Calculated properties

[HSE06] an O vacancy near the interface of amorphous Al2O3 on amorphous SiO2, 1.2 Å into the amorphous Al2O3 from interface 1 (remark: one site in one model; a metastable level; includes a wider rearrangement of the stack; this method missed its lab check): transition level above valence band of amorphous Al2O3 (+1/0) = 3.52 eV